Within r2SCAN+rVV10, amorphous Zn0.36Ga0.33W0.17In0.14O1.57 (remark: a learned potential made the glass) is found to have a mass density of 5.86 g/cc. Within r2SCAN with HSE06's shift, amorphous Hf36Ta29Al18Zr17 oxide (remark: a learned potential made the glass) is found to have a computed band gap energy by the Tauc method of 4.880 eV and a n(633 nm) of 2.084. amorphous silicon-nitrogen (45 at.% Si and 55 at.% N, ρ = 3.016 g/cm³) was studied in r2SCAN+rVV10 (remark: a learned potential made the glass), where its p equals -2.8 GPa. Within r2SCAN+rVV10, amorphous Ta0.6Ti0.4O2.3 (remark: a learned potential made the glass; this method failed its lab check; its conductivities tend to be low) is found to have a κ_AF(100 K) of 0.397 W m⁻¹ K⁻¹, a κ_AF(150 K) of 0.558 W m⁻¹ K⁻¹, a κ_AF(200 K) of 0.676 W m⁻¹ K⁻¹, a κ_AF(250 K) of 0.764 W m⁻¹ K⁻¹, a κ_AF(400 K) of 0.913 W m⁻¹ K⁻¹ and a κ_AF(500 K) of 0.962 W m⁻¹ K⁻¹. amorphous Se0.75Ge0.17As0.08 was studied in r2SCAN+rVV10 (remark: a learned potential made the glass; this method failed its lab check; its conductivities tend to be low), where its κ_AF(100 K) equals 0.119 W m⁻¹ K⁻¹, its κ_AF(150 K) equals 0.126 W m⁻¹ K⁻¹, its κ_AF(200 K) equals 0.130 W m⁻¹ K⁻¹, its κ_AF(250 K) equals 0.131 W m⁻¹ K⁻¹, its κ_AF(400 K) equals 0.133 W m⁻¹ K⁻¹ and its κ_AF(500 K) equals 0.134 W m⁻¹ K⁻¹. amorphous Si66N34 at 2.551 g/cm³ was studied in r2SCAN+rVV10 (remark: a learned potential made the glass), where its glass-limit thermal conductivity at 300 K from Cahill's formula equals 1.3 W m⁻¹ K⁻¹, its Cahill–Pohl κ_min in the high-temperature limit equals 1.7 W m⁻¹ K⁻¹, its longitudinal wave velocity equals 8.71 km s⁻¹ and its transverse sound velocity v_t equals 5.12 km s⁻¹. Within r2SCAN+rVV10, amorphous Si68Ca32 oxynitride with 23% N (remark: a learned potential made the glass; this method failed its lab check; its conductivities tend to be low) is found to have a κ_AF(600 K) of 1.06 W m⁻¹ K⁻¹. amorphous Ge0.4S0.33Te0.27 was studied in r2SCAN+rVV10 (remark: a learned potential made the glass), where its harmonic specific heat at 500 K equals 0.327 J g⁻¹ K⁻¹ and its harmonic specific heat at 600 K equals 0.330 J g⁻¹ K⁻¹.